Calculations on Ge5SSe3Te(11-20) surface (R3m) (7.9 Å film) with r2SCAN yield an E_vac − E_CBM of 4.0 eV.